Computed values

compound, symmetry, method, result
Sr₆AsN₂I₃, "C2/m, no. 12", r2SCAN+rVV10, electron effective mass along a direction 13° from [101̄] 0.51 m0; electron effective mass along a direction 6° from [101] 0.57 m0; electron effective mass along [010] 0.62 m0
CsW(PO₄)₂, "C2/m, no. 12", r2SCAN+U, electron effective mass along [010] 1.5 m0; me*[100] 2.5 m0
Li₃Pm₂TbSe₆, "C2/m, no. 12", r2SCAN meta-GGA, electron effective mass along [010] 0.41 m0; me*[100] 0.42 m0; effective mass of electrons along the ab-plane normal 0.51 m0
Cs₂TcOBr₅, "I4mm, no. 107", r2SCAN+rVV10, me* (∥ ab) 10 m0; electron effective mass along the c axis 5.4 m0